Simulation summary

Crystal & Symmetry & System & Method & Remark & Defect formation enthalpy ΔH$_{f}$ [eV] \\
\hline
ordered Na$_{0.25}$Li$_{0.75}$H & Pm$\bar{3}$m, cubic & neutral Li vacancy (V$_\text{Li}$), 32-atom cell, μ$_{i}$ = μ$_{i}$(pure element) & PW91 & doubtful: it includes the strain energy of another functional's geometry & 3.00 \\
Hf$_{4}$TiS$_{2}$Se$_{8}$ & P3m1, trigonal & neutral Se vacancy (V$_\text{Se}$) (site 3 of 8), 45-atom cell, μ$_{i}$ = μ$_{i}$(pure element) & PBE+D3(BJ) & - & 3.58 \\
Cd$_{3}$Se$_{2}$Te & P3m1, trigonal & neutral Cd vacancy (V$_\text{Cd}$) (site 4 of 6), 36-atom cell, μ$_{i}$ = μ$_{i}$(pure element) & GGA-PBEsol & - & 2.67 \\
Co$_{2}$FeAl & Fm$\bar{3}$m, cubic & neutral Al vacancy (V$_\text{Al}$), 32-atom cell, μ$_{i}$ = μ$_{i}$(pure element) & GGA-PBEsol & - & 3.50 \\
MgZnSe2 & P3m1 & neutral Zn vacancy (site 1 of 3), 36-atom cell, from the pure elements & GGA-PBE & - & 3.63 \\
BaHg & Pm$\bar{3}$m, cubic & neutral Ba vacancy (V$_\text{Ba}$), 32-atom supercell, Ba-rich conditions & vdW-DF2 & doubtful: it includes the strain energy of another functional's geometry & 1.62 \\
perovskite Ti$_{3}$AlC & - & neutral C antisite on the Al site (C$_\text{Al}$), 35-atom cell, μ$_{i}$ = μ$_{i}$(pure element) & r²SCAN & doubtful: it includes the strain energy of another functional's geometry & 2.72 \\
TiSn3S8 & R-3m & neutral Sn vacancy, 24-atom cell, from the pure elements & BLYP & doubtful: it includes the strain energy of another functional's geometry & 1.37 \\
SiO2 & P1 & neutral O vacancy (site 4 of 8), 24-atom cell, O-rich & GGA-PBE & doubtful & 5.51 \\
Mg$_{2}$In$_{3}$AlO$_{8}$ & R$\bar{3}$m, rhombohedral & neutral In antisite on the Mg site (In$_\text{Mg}$), 28-atom cell, μ$_{i}$ = μ$_{i}$(pure element) & WC & doubtful: it includes the strain energy of another functional's geometry & 3.70 \\
GaAl2AsSb2 & P1 & neutral Al vacancy (site 1 of 4), 24-atom cell, from the pure elements & MACE-MPA-0 (machine-learned potential) & - & 1.45 \\
chalcopyrite MgSiN2 & I-42d & neutral Mg vacancy, 32-atom cell, from the pure elements & r²SCAN & doubtful: it includes the strain energy of another functional's geometry & 5.96 \\